r2SCAN predicts that the (11$\bar{2}$0) surface plane of PuRu$_{3}$B$_{2}$ (P6/mmm) (top layer a half-occupied layer of Ru, then PuRuB$_{2}$) has a workfunction of 4.0 eV.
HSE06 predicts that GaS (P$\bar{6}$m2) has a calculated bandgap in the monolayer limit of 3.27 eV.
HSE06 predicts that a randomly mixed alloy of ZrS$_{0.519}$Te$_{1.481}$ (P$\bar{3}$m1) has a band gap from the valence band maximum to the conduction band edge near k = (0, 0.35, 0.33) of 0.32 eV.
r2SCAN with HSE06 band edges predicts that O on P's site in Ga4As3P (P-43m) (in the growth that favours it most) has a formation energy (E$_{F}$ = E$_{g}$/2) of 2.33 eV.
r2SCAN+rVV10 with HSE06 band edges gives a Ca vacancy (VCa) in Ca$_{2}$Bi$_{2}$Se$_{5}$ (P$\bar{3}$m1) a transition level ε(0/-) measured from the VBM of 0.01 eV, a transition level ε(0/-) measured down from the CBM of 1.43 eV, a transition level ε(-/2-) measured from the VBM of 0.05 eV and a transition level ε(-/2-) measured down from the CBM of 1.39 eV.
r2SCAN+U gives the (10$\bar{1}$4) surface plane of CrBO$_{3}$ (R$\bar{3}$c) (top layer O, then CrBO) a surface formation energy of 1.2 J/m^2.
r2SCAN gives the (010) surface plane of Y$_{2}$O$_{2}$(O$_{2}$) (C2/m) (top layer YO$_{2}$, then YO$_{2}$, from the bulk band edges) an ionization energy of 4.8 eV.
r2SCAN with HSE06 band edges predicts that interstitial S (S$_{i}$) in ordered ZnSe$_{0.2}$S$_{0.8}$ (I$\bar{4}$m2) (under the most favorable growth conditions for the defect) has a formation energy (E$_{F}$ = E$_{g}$/2) of 2.49 eV.